First-principles data

Crystal  Symmetry  System  Theory  Remark  Result
CaAg6Ge2  P4/mmm  +1% biaxial strain in the (001) plane  PET-OMat-S (machine-learned potential)  -  energy relative to the unstrained cell 0.524 meV/atom; mean in-plane stress, positive in tension 0.407 GPa
tetragonal Sc2Sr2O5  P4/mmm, No. 123  uniaxial strain ∥ [100]: -2%  rigid-ion Morse (force field)  -  energy relative to the unstrained cell 1.810 meV/atom; uniaxial stress, positive in tension -1.860 GPa
orthorhombic ordered Hf0.5Ti0.5Si2  F222, No. 22  +1.2% biaxial strain parallel to (001)  DFT (PBEsol)  doubtful  energy relative to the unstrained cell 4.291 meV/atom
413 MAX phase AlTi4N3  -  sheared by +5.4% between the [1-100] and [11-20] axes  DFT (PBEsol)  -  energy relative to the unstrained cell 15.45 meV/atom; shear stress 8.438 GPa
orthorhombic InCuSrS3  Cmcm, No. 63  uniaxial strain ∥ [001]: -1%  DFT (PBEsol)  -  energy relative to the unstrained cell 0.493 meV/atom; uniaxial stress, positive in tension -0.708 GPa
rhombohedral In2Zn2S5  R3m, No. 160  -2.25% biaxial strain parallel to (11-20)  r2SCAN+D3(BJ)  -  energy relative to the unstrained cell 7.451 meV/atom; mean in-plane stress, positive in tension -2.328 GPa
trigonal Ge4Si7C  P3m1, No. 156  +1.5% biaxial strain parallel to (0001)  r2SCAN+SOC  -  energy relative to the unstrained cell 5.690 meV/atom; mean in-plane stress, positive in tension 3.067 GPa
tetragonal ordered HgSe0.2Te0.8  I-4m2, No. 119  sheared by +1.8% between the [001] and [110] axes  DFT (LDA)  -  energy relative to the unstrained cell 0.674 meV/atom; shear stress 0.372 GPa
hexagonal tungsten disilicide  P6222, No. 180  uniaxial strain ∥ [1-100]: +1.6%  DFT (PBEsol)  -  energy relative to the unstrained cell 3.972 meV/atom; uniaxial stress, positive in tension 5.868 GPa
trigonal Nb2SrBa3O9  P-3m1, No. 164  sheared by +2.25% between the [0001] and [11-20] axes  PET-MAD-S 1.6 (machine-learned potential)  -  energy relative to the unstrained cell 1.394 meV/atom; shear stress 1.291 GPa
triclinic ordered Sn0.5Ge0.5Se0.125S0.125Te0.75  P-1, No. 2  (001) biaxial strain, ε_∥ = +2.4%, ε_⊥ = 0  DFT (PBEsol)  -  energy relative to the unstrained cell 12.48 meV/atom; mean in-plane stress, positive in tension 2.982 GPa
tetragonal GaCu8  I4/mmm, No. 139  uniaxial strain ∥ [001]: -1%  GFN1-xTB (tight binding)  -  energy relative to the unstrained cell 0.217 meV/atom; uniaxial stress, positive in tension -0.296 GPa